Calculated properties

the monoclinic Mg-La-Y compound MgLa₂Y (100) surface (C2/m) (13.1 Å slab) was studied in HISS, where its electronic density of states near the Fermi level (within about 0.2 eV) equals 0.978 states/eV per atom.

A thin film exposing the (001) face of Hf-In compound HfIn₂ (approximately 13 Å thick, with Al on the outermost In sites) was studied in HSE06, where its electronic density of states near the Fermi level (within about 0.2 eV) equals 0.313 states/eV per atom.

the monoclinic manganese titanium sulfide Mn₂TiS₄ (010) surface (C2/m) (4.9 Å slab) was studied in GGA-PBEsol, where its electronic density of states near the Fermi level (within about 0.2 eV) equals 0.699 states/eV per atom, its spin polarization around the Fermi energy equals -0.15 % and its largest on-site spin moment equals 3.374 Bohr magnetons.

the tetragonal Zr-Al compound Zr₄Al (001) surface (I4/m) (8.5 Å slab) was studied in GGA-PBEsol, where its electronic density of states near the Fermi level (within about 0.2 eV) equals 1.242 states/eV per atom.

Within GGA-PBEsol, a thin film exposing the (101̄0) face of Hf-Mn-Fe compound Hf₂Mn₃Fe (approximately 12 Å thick, indexed in the ordered unit cell, with Ti on the outermost Mn sites) is found to have an electronic density of states near the Fermi level (within about 0.2 eV) of 1.224 states/eV per atom, a spin polarization around the Fermi energy of 12.34 % and a largest on-site spin moment of 1.488 Bohr magnetons.

the tetragonal Fe-Ir compound Fe₇Ir (100) surface (I4/mmm) (10.1 Å slab) was studied in BEEF-vdW, where its electronic density of states near the Fermi level (within about 0.2 eV) equals 0.840 states/eV per atom, its spin polarization around the Fermi energy equals -26.60 % and its largest on-site spin moment equals 2.823 Bohr magnetons.

CaMgLaAg (P4mm) was studied in GGA-PBEsol, where its electronic density of states near the Fermi level (within about 0.2 eV) equals 0.823 states/eV per atom and its average band velocity magnitude at EF equals 3.393 10⁵ m/s.

Within HSE06, the (100) surface of ScHfTi2Sb2 (I4mm) (7.9 Å film) is found to have an electronic density of states near the Fermi level (within about 0.2 eV) of 0.759 states/eV per atom.

tetragonal Ta-W-Al compound Ta₅W₄Al (P4/mmm) was studied in r2SCAN+SOC, where its electronic density of states near the Fermi level (within about 0.2 eV) equals 0.560 states/eV per atom.

the tetragonal Cs₂RbNbOF₅ (100) surface (I4mm) (9.9 Å slab) was studied in AM05 (remark: doubtful: the average over energy may be far from the value at the Fermi level itself, and can even change the other way), where its electronic density of states near the Fermi level (within about 0.2 eV) equals 0.529 states/eV per atom.

Within optPBE-vdW, the hexagonal copper gold oxide CuAuO₂ (101̄0) surface (P6₃/mmc) (10.3 Å slab) is found to have an electronic density of states near the Fermi level (within about 0.2 eV) of 0.544 states/eV per atom and a largest on-site spin moment of 0.000 Bohr magnetons.

Within HSE06, the (11-20) surface of ScSnO2 (R-3m) (4.8 Å film) is found to have an electronic density of states near the Fermi level (within about 0.2 eV) of 0.105 states/eV per atom.

tetragonal plutonium osmium silicide PuOs₂Si₂ (I4/mmm) was studied in HSE03, where its electronic density of states near the Fermi level (within about 0.2 eV) equals 0.453 states/eV per atom, its spin polarization around the Fermi energy equals 2.57 % and its largest on-site spin moment equals 4.798 Bohr magnetons.

Within r²SCAN, hexagonal Fe-Co compound FeCo₅ (P6̄2m) is found to have an electronic density of states near the Fermi level (within about 0.2 eV) of 0.966 states/eV per atom, a spin polarization around the Fermi energy of -74.74 % and a largest on-site spin moment of 2.736 Bohr magnetons.

Within HISS, the tetragonal Y-Cu-Ga compound Y₅CuGa₄ (110) surface (P4/mmm) (4.9 Å slab) is found to have an electronic density of states near the Fermi level (within about 0.2 eV) of 0.638 states/eV per atom.

Within r²SCAN, the (11-20) surface of WC-type HfS (P-6m2) (8.4 Å film) is found to have an electronic density of states near the Fermi level (within about 0.2 eV) of 0.563 states/eV per atom.

the tetragonal titanium niobium boride TiNb₂B₂ (101) surface (P4/mbm) (11.5 Å slab) was studied in GGA-PBEsol, where its electronic density of states near the Fermi level (within about 0.2 eV) equals 0.694 states/eV per atom.

A thin film exposing the (100) face of lanthanum platinum gold silicide LaPtAuSi₂ (approximately 11 Å thick, indexed in the ordered unit cell, with Zn on the outermost Au sites) was studied in GGA-PBEsol, where its electronic density of states near the Fermi level (within about 0.2 eV) equals 0.449 states/eV per atom.

Within GGA-PBEsol, the tetragonal barium platinum silicide BaPt₄Si₄ (100) surface (I4/m) (4.2 Å slab) (remark: doubtful) is found to have an electronic density of states near the Fermi level (within about 0.2 eV) of 0.468 states/eV per atom.

the tetragonal Fe-Co-Ni compound Fe₃CoNi (110) surface (P4mm) (3.5 Å slab) was studied in vdW-DF-C09, where its electronic density of states near the Fermi level (within about 0.2 eV) equals 1.182 states/eV per atom and its largest on-site spin moment equals 2.927 Bohr magnetons.

Within HSEsol, trigonal Y-Pd-Ag compound Y₃PdAg₂ (P3̄m1) is found to have an electronic density of states near the Fermi level (within about 0.2 eV) of 0.527 states/eV per atom.

Within LDA, the tetragonal Ba-Y-In compound BaYIn₂ (110) surface (P4/mmm) (11.0 Å slab) is found to have an electronic density of states near the Fermi level (within about 0.2 eV) of 0.647 states/eV per atom.

Within PBEsol+D3(BJ), the tetragonal ordered Cd₀.₈Hg₀.₂O (001) surface (I4/m) (4.7 Å slab) is found to have an electronic density of states near the Fermi level (within about 0.2 eV) of 0.216 states/eV per atom.

Within r²SCAN, the (10-10) surface of La2Cu3Ga6 (P-62m) (13.1 Å film) is found to have an electronic density of states near the Fermi level (within about 0.2 eV) of 0.522 states/eV per atom.